DFT (r2SCAN) run on YAl2Ge2 (space group P-3m1) finished: energy of formation = -0.48 eV per atom
DFT (r2SCAN) run on NbBeB (space group I41md) finished: energy of formation = -0.72 eV per atom
HSEsol run on Rb2CuRhCl6 (space group Fm-3m) finished: energy of formation = -1.34 eV per atom
r²SCAN+U run on BiGaO3 (space group Cm) finished: energy of formation = -1.64 eV per atom
DFT (r2SCAN) run on BaRhO3 (space group R-3c) finished: energy of formation = -1.76 eV per atom
DFT (r2SCAN) run on Mn4Fe3ZnC2 (space group Pmmm) finished: energy of formation = 0.04 eV per atom
DFT (r2SCAN) run on CaPbSiO5 (space group P-1) finished: energy of formation = -2.39 eV per atom
DFT (r2SCAN) run on Ca5Mn2Sn2Te3 (space group I4/mmm) finished: energy of formation = -1.22 eV per atom
r²SCANh run on chalcopyrite CuAlS2 finished: energy of formation = -1.02 eV per atom
rev-vdW-DF2 run on GaBrCl2 (space group C2/m) finished: energy of formation = -1.07 eV per atom
DFT (r2SCAN) run on Lu2Se3 (space group Cmcm) finished: energy of formation = -2.02 eV per atom
DFT (r2SCAN) run on Ba2Zn15Al2 (space group R-3m) finished: energy of formation = -0.17 eV per atom
DFT (r2SCAN) run on LuSnGe (space group Cmcm) finished: energy of formation = -0.56 eV per atom
DFT (r2SCAN) run on LiBeN (space group P21/c) finished: energy of formation = -0.95 eV per atom
DFT (PBE) run on Ca3In (space group Fm-3m) finished: energy of formation = -0.23 eV per atom
rev-vdW-DF2 run on PtO (space group P42/mmc) finished: energy of formation = -0.34 eV per atom [experimental value: formation enthalpy -71.2 kJ/mol (298 K)]
hybrid DFT (HSE06) run on Li2SrBeF6 (space group P1) finished: energy of formation = -3.44 eV per atom
DFT (r2SCAN) run on RbNbOF4 (space group C2) finished: energy of formation = -3.29 eV per atom
r²SCAN+D4 run on Lu(OH)Cl2 (space group P-1) finished: energy of formation = -2.40 eV per atom
DFT (r2SCAN) run on Sr4Al2Ti2O11 (space group I4/mmm) finished: energy of formation = -3.33 eV per atom
r²SCAN+U run on CrReO4 (space group I41md) finished: energy of formation = -2.01 eV per atom
r²SCAN+U run on ZnMnF4 (space group P21/c) finished: energy of formation = -2.78 eV per atom
r²SCAN+U+rVV10 run on MnBr2 (space group Pbcn) finished: energy of formation = -1.22 eV per atom [experimental value: MnBr2 (P-3m1): formation enthalpy -379.4 kJ/mol, or -1.311 eV/atom (298 K)]
DFT (r2SCAN) run on CoGa2Se4 (space group I-4) finished: energy of formation = -0.61 eV per atom
DFT (r2SCAN) run on K2CoO2 (space group P21/c) finished: energy of formation = -1.36 eV per atom
DFT (r2SCAN) run on Nb6O13 (space group C2/m) finished: energy of formation = -2.80 eV per atom
DFT (PBE) run on Y2Ta6Ir3B8 (space group Immm), no spin finished: energy of formation = -0.73 eV per atom
r²SCAN+rVV10 run on Be2I3Cl (space group C2) finished: energy of formation = -0.88 eV per atom
r²SCAN+U run on 12R-BaFeO3 finished: energy of formation = -2.20 eV per atom
DFT (r2SCAN) run on LiSClO3 (space group P1) finished: energy of formation = -1.53 eV per atom
DFT (r2SCAN) run on CuAu (space group Imma) finished: energy of formation = -0.05 eV per atom [experimental value: CuAu (phase not stated): formation enthalpy -0.0967 eV/atom (298.15 K)]
DFT (r2SCAN) run on TiVSb (space group P63/mmc) finished: energy of formation = -0.31 eV per atom